formula, case, theory, remark, reaction energy (from the separated reactants to the adsorbed products) [eV]
bare (110) face of tungsten, "reaction MoF6 → MoF5* + F* at a full inhibitor layer of aniline (bound by aniline → C6H6N* + ½ H2; 2.7 per nm²), 1.48 nm² cell", rev-vdW-DF2//r²SCAN+rVV10, not checked against measurements, -1.96